Computed values

1. Ba3Ir4Si16 [I4/mmm], 193Ir Mössbauer spectrum: r2SCAN ΔEQ(Ir) -1.51 mm/s, iridium electric field gradient (Vzz) -9.60 ×10²¹ V/m², EFG asymmetry parameter η at the Ir site 0.34
2. YbPt3Ga2 [P6/mmm]: r2SCAN visible light transmittance of a 10 nm film 28 %
3. a-Sc0.7Ga0.3O1.5/Si interface: r2SCAN (remark: a learned potential made the glass; this method failed its lab check) insulator density 4.095 g/cm3, high-frequency dielectric constant of the insulator 3.966
4. tetragonal Pb2ZrTiO6(100) [perovskite (110)]/cubic BAs(110) junction: r2SCAN+rVV10 work of separation 1.68 J/m2, dipole potential step across the interface -2.60 eV
5. Zn2SnSiN4 [I-4]: r2SCAN polaron-renormalised hole mass 1.9 m_0
6. AuPtBa2N [P4/mmm, #123]: r2SCAN+rVV10 visible light transmittance of a 10 nm film 61 %
7. FeMo2O10 [P-1, #2]: r2SCAN+rVV10 electron effective mass me* at 7° to [101] 12 m_0, electron effective mass me* at 11° to [10−1] 14 m_0
8. ZrIrAl [Pnma]: r2SCAN magnitude of the Ir quadrupole coupling constant 550 MHz, highest ν_NQR(Ir) 302 MHz